Compound & Symmetry & Case & Theory & Remark & Result & measured \\
\hline
Ga$_2$Sr$_3$P$_4$ & C2/c & In at the Ga position, 1 in 8 & optB88-vdW & doubtful: it includes the strain energy of another functional's geometry & ΔE$_{sub}$ 0.41 eV & - \\
MoWVGe$_6$ & Fmm2 & - & r²SCAN+rVV10 & doubtful: it includes the strain energy of another functional's geometry & formation energy per atom -0.05 eV atom⁻¹ & - \\
SrAs2SeS3 & P1 & - & DFT-PBEsol & - & theoretical energy gap 1.10 eV & - \\
NiPS & Pca2$_1$ & neutral S monovacancy, 24-atom cell & DFT (r2SCAN) & - & DOS near E$_F$ (about ±0.4 eV) 0.528 states/eV per atom & - \\
BiCu$_2$Sc$_2$ & P4/mbm & neutral Sc antisite on the Bi site, 30-atom cell, from the pure elements & PET-OMat-S (machine-learned potential) & doubtful: it relaxed to a cell whose proportions differ from the given one's by over 8% & defect formation energy 0.02 eV & - \\
Nb2W2S5Te3 & P3m1 & neutral S-on-Te antisite (site 2 of 3), 36-atom cell & r²SCAN+D3(BJ)-ATM & - & DOS near E$_F$ (about ±0.4 eV) 0.424 states/eV per atom & - \\
IrGe$_2$ (110) surface & Fm$\bar{3}$m & 8.4 Å film & DFT (LDA) & - & DOS near E$_F$ (about ±0.2 eV) 0.529 states/eV per atom & - \\
PtFe$_8$ (100) surface & I4/mmm & 12.8 Å film & PBEsol+DMFT & - & maximum PM-phase persistent d-shell moment 2.721 μ_B; max. d-shell μ$_{inst}$ 2.883 μ_B & - \\
Pd$_8$Pt$_4$Ba & C2/m & neutral Ar interstitial, 26-atom cell, from the pure elements & rMS-RPBEl & doubtful: it includes the strain energy of another functional's geometry & defect formation energy 4.83 eV & - \\
Fe3Ni & P2/m & Co substituting for Fe (8-fold site), 16.7% Co & DFT (r2SCAN) & - & cell parameter a 2.459 Å; b 4.002 Å; c-axis lattice parameter 4.721 Å; mean distance between the dopant and its 8 nearest neighbours 2.446 Å; ΔV$_{atom}$/V$_{atom}$ -0.531 % & - \\
CdCl2-type CdBr2 & R-3m & - & HSE06@PBE & - & theoretical energy gap 3.86 eV & band gap = 4.5 eV \\
Ba3MoO6 & C2/m & Lu substituting for Ba (6-fold site), 1 in 12 & DFT (r2SCAN) & - & cell parameter a 10.56 Å; b 6.094 Å; c-axis lattice parameter 6.156 Å; mean distance between the dopant and its 6 nearest neighbours 2.241 Å; ΔV$_{atom}$/V$_{atom}$ -2.784 % & - \\